Calculations on the CHCCHCCCHCHO/Ru(10-11) adsorption system with optB88-vdW//rev-vdW-DF2 (remark: the same calculation in rev-vdW-DF2 missed its lab check on binding energies) yield a harmonic Gibbs free energy of adsorption at 10 Pa and 200 °C of -5.53 eV, a harmonic Gibbs free energy of adsorption at 10 Pa and 300 °C of -5.17 eV and a harmonic Gibbs free energy of adsorption at 10 Pa and 400 °C of -4.82 eV.
With rev-vdW-DF2, we obtain for Al(N(CH3)2)(CH3)2 adsorbed on Mo(110) (remark: this method missed its lab check on binding energies; some starts fell apart, so it may be short-lived) a harmonic Gibbs free energy of adsorption at 10 Pa and 200 °C of -0.99 eV, a harmonic Gibbs free energy of adsorption at 10 Pa and 300 °C of -0.69 eV and a harmonic Gibbs free energy of adsorption at 10 Pa and 400 °C of -0.39 eV.
Calculations on NH3 on Si-terminated hexagonal MoSi2(10-11) with RPBE//rev-vdW-DF2 (remark: the same calculation in rev-vdW-DF2 missed its lab check on binding energies) yield a harmonic Gibbs free energy of adsorption at 10 Pa and 200 °C of 0.71 eV, a harmonic Gibbs free energy of adsorption at 10 Pa and 300 °C of 0.94 eV and a harmonic Gibbs free energy of adsorption at 10 Pa and 400 °C of 1.17 eV.